crystal	symmetry	system	theory	remark	surface energy per unit area [J/m^2]
Ca3 Mg1 O4	Cmmm	(201) surface	DFT-r2SCAN	-	0.8
hexagonal ReB2	-	(10-11) surface	DFT-r2SCAN	-	3.9
monoclinic Lu2O3	C2/m	(20-1) surface	DFT-r2SCAN	-	1.0
Ge2 Rh3	P-3m1	(0001) surface	DFT-r2SCAN	-	1.5
Cs4 Cu2 Ga2 Li2 Na2 S3 Se5	C2	(10-1) surface	DFT-r2SCAN	-	0.4
Be1 C1 O3	R-3	(10-11) surface	r2SCAN+rVV10	-	0.5
In3 Pt2	P-3m1	(11-20) surface	DFT-r2SCAN	-	0.9
Pd3 Rh4	R-3m	(0001) surface	DFT-PBEsol	-	1.6
Hf3 N6 Sc2	C2/m	(131) surface	DFT-r2SCAN	-	1.3
Ni1 Si3	R-3m	(0001) surface, spin polarization neglected	DFT-r2SCAN	-	1.4
Au3 Cu1 Si4 Y4	P63/mmc	(0001) surface	DFT-r2SCAN	-	1.6
Ce2 Mg1 N10 Zr5	Cm	(11-1) surface	DFT-r2SCAN	-	1.7
Ag1 Au11 Cu10 Ni2	P4/mmm	(001) surface, spin polarization neglected	DFT-r2SCAN	-	0.9
Li6 N14 Ta7	R-3	(0001) surface	DFT-r2SCAN	-	0.8
K3 Na1 O1	Pm-3m	(221) surface	DFT-r2SCAN	-	0.0
Ca3 O1 Sn1	R-3m	(10-11) surface	DFT-r2SCAN	-	1.0
Ir3 Pd2 Ta1	P-3m1	(0001) surface	DFT-r2SCAN	-	1.4
Al1 Ni2 Si1	P21	(102) surface, spin polarization neglected	DFT-r2SCAN	-	1.5
Ge6 Pt11	C222	(101) surface	DFT-r2SCAN	-	1.1
Al1 Cd1 Li1 P2	I212121	(110) surface	DFT-r2SCAN	-	0.7
Be1 Cu3 Mg2	P4332	(311) surface	DFT-r2SCAN	-	1.5
Br6 Cs2 Na1 Y1	I4/m	(114) surface	DFT-r2SCAN	-	0.2
B1 Ir1 Nb1 Pt6	P4/mcc	(001) surface	r2SCAN+rVV10	-	1.9
Mo4 Ta1 V1	Cmmm	(100) surface	DFT-r2SCAN	-	3.0
Al1 Te3	Ibam	(130) surface	r2SCAN+D4	perhaps lowered by a distortion	0.1
Ti3O	P63/mmc	(20-23) surface	DFT-r2SCAN	-	2.2
As8 Bi22 Mo1 Te24 Y1	Cm	(310) surface	r2SCAN+rVV10	perhaps lowered by a distortion	0.4
Ag3 Lu1 S6 Sb2	R-3	(10-11) surface	r2SCAN+rVV10	-	0.2
As3 Cs2	Fddd	(201) surface	DFT-r2SCAN	-	0.2
ZrSi	Pnma	(010) surface	DFT-r2SCAN	-	1.8
B2 C2 Y1	P4/mbm	(101) surface	DFT-r2SCAN	-	1.9
In1 S4 Sc8	I4/m	(100) surface	DFT-r2SCAN	-	0.9